Computed values

1. Zn3S2Te [P63mc], (10-10) surface, 3.4 Å film: optPBE-vdW computed smallest direct gap 1.079 eV
2. TiTaCu(100) surface [P4/nmm, No. 129], 6.4 Å thick: r2SCAN+D3(BJ) work function 3.60 eV
3. Hf3Ti4CN6 [R3m, No. 160]: HSE03 density of states within about 0.4 eV of the Fermi level 0.298 states/eV per atom
4. Pt5Ni3Si8 [Pm, No. 6], Co dopant on a Ni site (site 1 of 3), 1 out of 6: r²SCAN density of states within about 0.4 eV of the Fermi level 0.246 states/eV per atom
5. MoCr2 [Fd-3m, No. 227], neutral Mo-on-Cr antisite, calculated in a cell of 24 atoms: SCAN density of states within about 0.4 eV of the Fermi level 1.171 states/eV per atom
6. ScTiCo2, (110) film, thickness ≈ 8 Å, Mg substituted for the outermost Sc: GGA-PBEsol work function 4.26 eV
7. Hg2Zn2S3Se [Pm, No. 6], neutral missing Zn atom (next to 3 S and 1 Se), calculated in a cell of 32 atoms: mBEEF (remark: doubtful) net spin moment of the cell 0.154 μB, largest spin moment on one atom 0.058 μB
8. HgBi2 [P-3m1], (10-10) surface, 7.8 Å film: HISS+SOC (remark: doubtful) density of states within about 0.2 eV of the Fermi level 0.439 states/eV per atom
9. Te2Se [P63mc], sheet, 2 layers: DFT-LDA mean electron effective mass 0.08 m_e
10. Pb5SnS3Se3 [Pm, No. 6], neutral Sn-on-Se antisite (site 3 of 3), 24-atom cell, μ_i = μ_i(pure element): GGA-PBEsol formation energy 2.50 eV
11. Ag4In2B2PSe7 [P1], close pair: PBEsol+D3(BJ) computed widest gap near the Fermi level 0.647 eV, computed gap between filled and empty levels 0.000 eV
12. Al2V2O7(001) surface [C2/c, No. 15], 14.5 Å thick: HSE computed band gap 1.72 eV